Calculated properties

the aqueous half-reaction [RuF2(OH)2(H2O)2] + e⁻ ⇌ [RuF2(OH)2(H2O)2]⁻ was studied in PBE0-D3(BJ)/SMD//B3LYP-D4 with 12 explicit outer waters (remark: the method's mean absolute error on like measurements is 0.19 V), where its standard reduction potential vs SHE equals 0.41 V. the aqueous half-reaction [MoCl5(H2O)] + e⁻ ⇌ [MoCl5(H2O)]⁻ was studied in ωB97M-V/C-PCM//B3LYP-D4 with no outer waters and a literature proton hydration energy (remark: the same calculation in ωB97M-V/SMD missed its lab check), where its standard reduction potential vs SHE equals 2.18 V. the aqueous half-reaction [MoOF2(OH)(H2O)2] + e⁻ ⇌ [MoF2(OH)3(H2O)]⁻ was studied in r²SCAN-D4/SMD//B3LYP-D4 with no outer waters and a literature proton hydration energy (remark: the same calculation in ωB97M-V/SMD missed its lab check; the method's mean absolute error on like measurements is 0.26 V; a structure keeps a stray imaginary mode), where its standard reduction potential vs SHE equals -0.78 V. the single-electron reduction of the [Co(C2H6O7P2)(H2O)4]⁺ cation to its neutral form in water (ligand, in any protonation state: 1-hydroxyethane-1,1-diphosphonate) was studied in r²SCAN-D4/SMD//B3LYP-D4 with no outer waters and a literature proton hydration energy (remark: the same calculation in ωB97M-V/SMD missed its lab check; the method's mean absolute error on like measurements is 0.26 V), where its standard reduction potential vs SHE equals 1.23 V. the one-electron reduction of [Mn(OH)2(H2O)4]⁺ to [Mn(OH)(H2O)5]⁺ with uptake of one H⁺ in water was studied in ωB97M-V/SMD//B3LYP-D4 with no outer waters (remark: this method missed its lab check; the method's mean absolute error on like measurements is 0.49 V), where its standard reduction potential vs SHE equals 1.18 V. the one-electron reduction of [MoO2(OH)(H2O)3]⁺ to [MoO(OH)2(H2O)3]⁺ with uptake of one H⁺ in water was studied in ωB97M-V/C-PCM//B3LYP-D4 with no outer waters (remark: the same calculation in ωB97M-V/SMD missed its lab check), where its standard reduction potential vs SHE equals 0.41 V. Within r²SCAN-D4/SMD//B3LYP-D4 with 12 explicit outer waters, the aqueous half-reaction [RuO4]⁻ + H2O + e⁻ ⇌ [RuO3(OH)2]²⁻ (remark: the method's mean absolute error on like measurements is 0.30 V) is found to have a standard reduction potential vs SHE of 0.70 V. the aqueous half-reaction [Co(C3H4N2)(H2O)5]³⁺ + e⁻ ⇌ [Co(C3H4N2)(H2O)5]²⁺ (ligand, in any protonation state: pyrazole) was studied in PBE0-D3(BJ)/SMD//B3LYP-D4 with 12 explicit outer waters (remark: the method's mean absolute error on like measurements is 0.19 V), where its standard reduction potential vs SHE equals 1.90 V.